Calculated properties

When Sc on Hf's site in HfO2 (Pca21) (charge 0, spin 1/2, about C1 symmetry, nucleus: Sc with 7 O at 2.11 to 2.31 Å, part of the defect, 2.16 Å from the atom with the most spin) is calculated with DD-PBE0 on HSE06 geometries (remark: transition-metal guests' couplings missed their lab check; a lower, rearranged state exists; the electron may be partly the host's own), the Fermi contact hyperfine coupling of ⁴⁵Sc is -13.9 MHz and the anisotropic hyperfine constant b of ⁴⁵Sc (A∥ = a + 2b) is -0.32 MHz. When Mn on Zn's site in wurtzite ZnO (P63mc) (charge +1, 4 unpaired electrons, no free-carrier scattering, averaged over directions) is calculated with r²SCAN + T-matrix and Boltzmann transport (remark: this method missed its lab check on dopants that give free carriers; the defect's scattering is probably a little low; leaves out scattering by the defect's spin or reorientation), the lattice thermal conductivity (LTC) with 1 × 10^17 defects/cm^3 at T = 300 K is 48.1 W/mK, the lattice thermal conductivity κ$_L$ (300 K, 1e18 defects/cm³) is 47.9 W/mK, the phonon thermal conductivity at 300 K and a defect density of 1 × 10¹⁹ cm⁻³ is 46.2 W/mK, the phononic thermal conductivity at 300 K with 1 × 10²⁰ defects per cubic centimeter is 36.3 W/mK and the lattice thermal conductivity κ$_L$ (300 K, 1e21 defects/cm³) is 16.8 W/mK. When a P–Mg defect pair (P$_\text{In}$–Mg$_\text{In}$) in zinc-blende InP (charge 0, spin 1/2, about C1 symmetry, nucleus: In with 4 P at 2.55 to 2.60 Å, 6.38 Å from the atom with the most spin) is calculated with HSE06, the spin density integrated over the atom's Voronoi cell is 0.011 electrons, the l = 0 projected spin population in the atom's PAW sphere is 0.003 electrons, the p-projected spin magnetization within the atom's PAW sphere is 0.005 electrons and the d-orbital spin population in the atom's PAW sphere is 0.003 electrons. When O substituting for N at a c-type threading screw dislocation (TSD) in AlN (P6$_3$mc) (screw dislocation, b = [0001], line parallel to b, lowest-energy core configuration found, 1 defect per 10.0 Å of dislocation length) is calculated with HSE06 on r²SCAN geometries (remark: not checked against measurements), the most stable charge state at the dislocation core with the Fermi level at mid-gap is 1 e, the equilibrium charge state q in the bulk for E$_F$ = E$_{VBM}$ + E$_g$/2 is 1 e, the ε(+1/-1) − E$_{VBM}$,bulk at the core is 3.35 eV and the (+1/-1) transition level above the bulk valence band maximum for the defect in bulk material is 5.13 eV. We ran rev-vdW-DF2//r²SCAN+rVV10 on the reaction O-H* + AlCl3 → O-AlCl2* + HCl (first ligand exchange) on hydroxylated bixbyite In$_2$O$_3$(111) surface with a bridging OH density of 3.4 nm⁻² (surface cell area 1.78 nm²) (remark: not checked against measurements) and found that its E$_{ads}$ before reaction (negative = bound) is -2.81 eV, its reaction energy from separated reactants to separated products is -1.42 eV, its energy of the separated products relative to the separated reactants, at the best site found is -1.69 eV, its reaction energy from separated reactants to adsorbed products, before desorption is -1.76 eV and its energy needed to release the adsorbed product into the gas phase is 0.34 eV. We ran optB88-vdW//rev-vdW-DF2 on the reaction CHC(O)CHCO* + O* → CC(O)CHCO* + OH* on Rh(100) (remark: the same calculation in rev-vdW-DF2 missed its lab check) and found that its activation energy relative to the separately adsorbed reactants is 1.01 eV. We ran HSE06 on C on O's site next to Mg on Ga's site in beta-Ga2O3 (C2/m) (charge 0, spin 1/2, on the O site with 3 Ga at a mean 1.91 Å and the Ga site with 6 O at a mean 2.00 Å, about C1 symmetry, nucleus: Ga with 6 O at 1.89 to 2.09 Å, 4.47 Å from the atom with the most spin) (remark: the isotropic part lacks core polarization) and found that its isotropic hyperfine parameter a(⁶⁹Ga) is 18.1 MHz and its dipolar hyperfine coupling T(⁶⁹Ga) (A∥ = A$_{iso}$ + 2T) is 1.18 MHz. When an O atom (bonded to 2 Ga and 1 Zn; 1.84 Å from the defect) at an O vacancy (charge +2; the missing O was bonded to 1 Ga and 3 Zn; nearest metals Zn at 2.2 Å, Ga at 2.2 Å, Zn at 2.2 Å, Zn at 2.6 Å and Ga at 3.2 Å) in a-InGaZnO (In:Ga:Zn = 2:1:3) is calculated with r²SCAN (remark: not checked against measurements; a learned potential made the glass; includes a lasting rearrangement of the glass; without the cell's charged background, about 0.2 eV higher per unit of positive charge; with the core hole its sign may differ), the initial-state oxygen 1s core-electron binding energy minus its mean value in the film without defects is 0.45 eV and the initial-state chemical shift of the O 1s XPS binding energy from the same atom's defect-free value is 0.70 eV. We ran rev-vdW-DF2 on Al(CH3)3 adsorbed on Al-terminated Al3Ta(110) precovered with 7.2 Br per nm² (1.4 nm² cell) (remark: the surface itself rearranges; the layer rearranges into a lower form than its reference; the layer has a lower arrangement that the search missed; may include a further rebuilding of the surface) and found that its sum of net atomic Bader charges over the adsorbate is 0.03 e, its work function shift upon adsorption is -0.29 eV and its highest harmonic vibrational frequency of the adsorbate is 3080 1/cm. When a free-standing (100) film of 6 cation layers cut from polar orthorhombic (Pca21) Hf0.5Zr0.5O2 (polar axis c, Hf and Zr in alternate planes, 1×2 cell, bare, doped with 2 Y for Hf and 1 O vacancy per 51 Å² cell, dopants in the outermost cation layer at the face with the lower vacuum level before doping) is calculated with r²SCAN+rVV10 (remark: not checked against measurements; the doped film is only metastable), the mean change on doping in the bond vectors of cation layer 1, counted from the face with the higher vacuum level before doping is 0.01 Å, the mean change on doping in the bond vectors of cation layer 2, counted from the face with the higher vacuum level before doping is 0.02 Å, the mean change on doping in the bond vectors of cation layer 3, counted from the face with the higher vacuum level before doping is 0.04 Å, the mean change on doping in the bond vectors of cation layer 4, counted from the face with the higher vacuum level before doping is 0.14 Å, the mean change on doping in the bond vectors of cation layer 5, counted from the face with the higher vacuum level before doping is 0.40 Å and the mean change on doping in the bond vectors of cation layer 6, counted from the face with the higher vacuum level before doping is 0.80 Å. When gaseous Si2F6 (name: hexafluorodisilane) is calculated with G0W0@ωB97X-D3(BJ)//ωB97X-D3(BJ) (remark: not checked against measurements), the binding energy of the occupied level numbered 7 from the HOMO, degenerate sets counted once is 20.7 eV, the binding energy of the occupied level numbered 8 from the HOMO, degenerate sets counted once is 21.3 eV, the binding energy of the occupied level numbered 9 from the HOMO, degenerate sets counted once is 38.5 eV and the binding energy of the occupied level numbered 10 from the HOMO, degenerate sets counted once is 39.2 eV. When the reaction Si2H6* → SiH3SiH2* + H* on Si-terminated TaSi2(10-12) precovered with 9.2 Cl per nm² (1.53 nm² cell) is calculated with harmonic transition-state theory on r²SCAN+rVV10//rev-vdW-DF2 (remark: the same calculation in rev-vdW-DF2 missed its lab check on clean surfaces' barriers; the layer has a lower arrangement that the search missed; the surface itself rearranges; counts from the reactant's rearranged layer; the top may be too high, as its layer is in a higher form than the reactant's; may include a further rebuilding of the surface; the layer is metastable; no saddle was found on the path), the log10(s$_r$) at 300 °C, with s$_r$ the reactive sticking coefficient without blocking by the layer is -16.3. When the reaction O-H* + O-Sb(OEt)2* → (O)2Sb(OEt)* + EtOH (later ligand exchange; following O-H* + Sb(OEt)3 → O-Sb(OEt)2* + EtOH; the grafted Sb is bonded to one O of the surface) on amorphous SiO2 with 4.1 OH per nm² (1.45 nm² cell) is calculated with transition-state theory on r²SCAN+rVV10 (remark: this method missed its lab check on barriers; one patch of a glass that a learned potential made; the products lie above the transition state), the decadic logarithm of the kinetic constant for passing over the barrier, k in s⁻¹, at 100 °C is 4.7, the decadic logarithm of the kinetic constant for passing over the barrier, k in s⁻¹, at 200 °C is 6.4, the decadic logarithm of the kinetic constant for passing over the barrier, k in s⁻¹, at 300 °C is 7.5 and the decadic logarithm of the kinetic constant for passing over the barrier, k in s⁻¹, at 400 °C is 8.2. We ran RPBE on r²SCAN geometries on a substitutional Ag impurity at the Ti site (Ag$_\text{Ti}$) in Ti$_3$SiC$_2$ (P6$_3$/mmc) (most favorable crystallographically distinct site) (remark: not checked against measurements) and found that its Ag impurity formation energy, referenced to bulk Ag and bulk Ti is 4.39 eV. We ran PBEsol on polar orthorhombic HfO$_2$ with Ce substituting for 6.25% of the cations ((001) layer, +3% biaxial strain, one quasi-random Hf$_{30}$Ce$_2$O$_{64}$ structure, lowest polarization-inversion path found with no constraint on the path, 32 formula units) (remark: not checked against measurements; the path passes a structure below both polar states; its saddle is one of uniform reversal) and found that its polarization reversal barrier is 5.1 meV per formula unit. When an O atom (neighbours In at 2.10 Å (which has 5 O), In at 2.17 Å (5 O), In at 2.26 Å (6 O), In at 2.35 Å (6 O); 2.31 Å from the defect) at an O vacancy (charge +2; the missing O was bonded to 2 In and 2 Ga; nearest metals In at 2.3 Å, Ga at 2.5 Å, In at 2.6 Å, Ga at 3.0 Å and Ga at 3.3 Å) in a-InGaZnO$_4$ at a low density of 5.53 g/cm³ (broadening = 1 eV, energy calibrated to expt. ZnO peak) is calculated with r²SCAN with half a core hole (remark: not checked against measurements; a learned potential made the glass), the X-ray absorption cross-section σ at O K-edge peak 1 of 2 is 1.16 Mb and the X-ray absorption cross-section σ at the 2nd of 2 O K-edge peaks is 0.93 Mb. When a Zn atom (bonded to 5 O; 3.84 Å from the defect) at an O vacancy with one H 2.3 Å away (charge -1; as H on metal; the missing O was bonded to 1 Ga and 3 Zn; the metals nearest to the vacant site are Ga at 1.5 Å, Zn at 1.7 Å, Zn at 1.7 Å, Zn at 2.6 Å and In at 3.4 Å) in a-InGaZnO (In:Ga:Zn = 1:3:6) is calculated with r²SCAN (remark: such values missed their lab check; a learned potential made the glass; metals trap two of the electrons, and in HSE06 such forms are almost never as stable as charge +1), the ⁶⁷Zn quadrupolar coupling constant C_Q is -6.9 MHz and the quadrupolar asymmetry parameter η$_Q$ is 0.41. We ran r²SCAN on an O atom (bonded to 4 In; 3.14 Å from the defect) at an O vacancy holding two H (charge +2; as one H on metal and a hydroxyl; the missing O was bonded to 1 In and 2 Zn; nearest metals Zn at 1.9 Å, Zn at 2.0 Å, In at 2.1 Å, In at 3.3 Å and Ga at 3.4 Å) in a-InGaZnO (In:Ga:Zn = 3:1:2) (remark: such values missed their lab check; a learned potential made the glass) and found that its ¹⁷O NMR quadrupolar coupling parameter C_Q is 2.57 MHz and its quadrupolar asymmetry parameter η$_Q$ is 0.62. When an O atom (bonded to 1 Ga and 3 Zn; 2.61 Å from the defect) at interstitial H (charge -1; as a hydroxyl; nearest metals Zn at 2.2 Å, Zn at 2.4 Å, Zn at 2.4 Å, Zn at 2.4 Å and Zn at 2.7 Å) in amorphous gallium zinc oxide with an atomic Ga:Zn ratio of 1:2 is calculated with LAK on r²SCAN geometries (remark: such values missed their lab check; a learned potential made the glass; metals trap two of the electrons, and in HSE06 such forms are almost never as stable as charge +1; includes a lasting rearrangement of the glass), the ¹⁷O NMR quadrupolar coupling parameter C_Q is 2.58 MHz. We ran r²SCAN with semicore states on an O atom (bonded to 2 In and 2 Ga at 1.83 to 2.58 Å) in amorphous In-Ga-Zn oxide (In:Ga:Zn = 2:1:2) (defect-free, quenched sample 5) (remark: such values missed their lab check; a learned potential made the glass) and found that its ¹⁷O NMR quadrupolar coupling parameter C_Q is 4.35 MHz. When splitting of Ir(CH$_2$CHCH$_2$)$_3$* into co-products Ir(CH$_2$CHCH$_2$)$_2$* and CH$_2$CHCH$_2$* on the (100) face of iridium is calculated with harmonic transition-state theory on RPBE//rev-vdW-DF2, the decadic logarithm of the forward rate coefficient in s⁻¹ at 200 °C is 7.9, the decadic logarithm of the forward rate coefficient in s⁻¹ at 300 °C is 8.8, the decadic logarithm of the forward rate coefficient in s⁻¹ at 400 °C is 9.4, the log10 k$_b$ (s⁻¹ per site, unit coverages) at 300 °C is -19.1 and the log10 of the reactive sticking probability at 300 °C is -7.4. When an O vacancy near the interface of SiO2 on the polar faces of 4H-SiC (model 3) (5.2 Å into the amorphous SiO2 from interface 2, the C face, (000-1), of 4H-SiC against SiO2, at a site bonded to 2 Si, Fermi level at the VBM of 4H-SiC, against O2 molecules) is calculated with r²SCAN (remark: one site in one model; not converged with the cell's size; not checked against measurements), the formation energy (q = +2) is 5.66 eV. When a neutral As atom on C's site in H/diamond(111) (surface cell area 0.88 nm²) is calculated with r²SCAN+rVV10 (remark: a carrier lies partly on the slab's underside), the Bader charge of the As atom (in the top atomic layer, without that site's H) is 0.93 e. We ran ωB97M-V//ωB97X-D3(BJ) on Co(acac)2 + O → Co(CH$_3$C(O)CHC(CH$_2$)O)(acac) + OH in the gas phase (acac: acetylacetonate) (remark: this method missed its lab check on activation energies) and found that its ΔH$_{act}$ at 298 K (quartet PES, separated reactants as zero) is 9.5 kJ/mol.